Calculations on β-Si3N4(10-10) with 4.5 NH2 and 4.5 NH per nm², after replacing 4.5 NH2 per nm² by Br (1.32 nm² cell) with r²SCAN+rVV10 yield a VBM of the upper half of the slab vs. vacuum of -6.24 eV and a LUMO level of the upper half of the slab relative to vacuum of -1.82 eV.